Calculated properties

When BaB$_{2}$Se$_{6}$ [Cmce] (at a temperature of 300 K) is calculated with DFT (r2SCAN), the lattice heat conductivity is 0.47 W/(m K), the k$_{L}$ (no isotope scattering) is 0.49 W/(m K), the lattice thermal conductivity κ$_{L}$ for 100 nm grains is 0.45 W/(m K), the phonon thermal diffusivity is 0.34 mm²/s, the C$_{V}$ per unit volume is 1.39 MJ/(m³ K) and the anharmonic phonon linewidth as a percentage of phonon frequency (weighted by heat capacity) is 7.1. We ran DFT (r2SCAN) on Ba$_{2}$BiNbO$_{6}$ [R$\bar{3}$] and found that its volume is 15.8 Å³ per atom. When SO$_{3}$ [P2$_{1}$/c] is calculated with r2SCAN and r2SCAN+rVV10, the high-frequency dielectric constant ε$_{∞}$ is 2.47, the ionic part of the relative permittivity is 2.78, the RI is 1.57, the birefringence is 0.115, the sub-bandgap reflectance is 0.049 and the electronic part of the polarisability (α$_{el}$) is 3.99 Å³ per formula unit. When BiGaO$_{3}$ [Pmc2$_{1}$] is calculated with DFT (r2SCAN), the Bi root mean square displacement (1D RMSD) at 298 K is 0.083 Å, the Ga root mean square displacement (1D RMSD) at 298 K is 0.069 Å and the O root mean square displacement (1D RMSD) at 298 K is 0.084 Å. We ran r2SCAN+U on CoVO4 [C2/m] (at 600 K) and found that its third- to second-order force ratio F$_{3}$/F$_{2}$ in percent at classical thermal displacements is 18, its four-phonon share of heat-carrying phonon scattering in per cent is 9 and its percentage of κ$_{lat}$ carried by phonon coherences is 6. When Pd₂HoGe₂ [I4/mmm, no. 139] is calculated with DFT (r2SCAN), the plasma energy ħω_p is 5.5 eV, the r.m.s. band velocity at the Fermi level is 0.69 ×10⁶ m/s, the ω$_{log}$ is 10 meV, the ħω̄_2 is 14 meV, the EPC constant λ × second moment of the phonon energy ⟨ω²⟩ is 100 meV² and the phonon energy at which the cumulative electron-phonon coupling λ(ω) reaches half its total is 9.5 meV. When SiTeS [P2$_{1}$/c] is calculated with r2SCAN+rVV10 (remark: without LO-TO splitting), the highest phonon wavenumber at q = 0 (without LO–TO splitting) is 568 cm-1. When Al$_{4}$SnS$_{7}$ [Pc] is calculated with DFT (r2SCAN), the average on-site IFC (Al) is 208 N/m, the average on-site IFC (Sn) is 76 N/m and the average on-site IFC (S) is 154 N/m. When ScAlWO6 [P-31c] (at 300 K) is calculated with DFT (r2SCAN), the phonon frequency below which 50% of the heat is carried for a grain size of 100 nm is 87 cm-1 and the phonon frequency below which 90% of the heat is carried for a grain size of 100 nm is 258 cm-1. When Ga$_{2}$AlCrSe$_{6}$ [C2/c] is calculated with DFT (r2SCAN) (remark: without LO-TO splitting), the highest phonon wavenumber at q = 0 (without LO–TO splitting) is 310 cm-1. We ran r2SCAN+SOC on electrons in Ba3Ga3TaSi2O14 [P321] and found that its Seebeck coefficient at 600 K and a carrier concentration of 1e+18 cm⁻³ is -567 μV K⁻¹, its Seebeck coefficient at 600 K and a carrier concentration of 1e+19 cm⁻³ is -371 μV K⁻¹, its Seebeck coefficient at 600 K and a carrier concentration of 1e+20 cm⁻³ is -191 μV K⁻¹ and its Seebeck coefficient at 600 K and a carrier concentration of 1e+21 cm⁻³ is -71 μV K⁻¹. We ran DFT (r2SCAN) on Ag$_{2}$CuAsS$_{4}$ [I$\bar{4}$] and found that its per cent change in a-axis length for a unit-cell volume change of 1 per cent is 0.26 and its relative change in cell parameter c (%) for a relative volume change of 1% is 0.48.